1. Cu1 Sr1 Zn3 (No. 15): DFT-r2SCAN lattice constant a 6.237 Å, lattice constant b 10.05 Å, lattice constant c 6.192 Å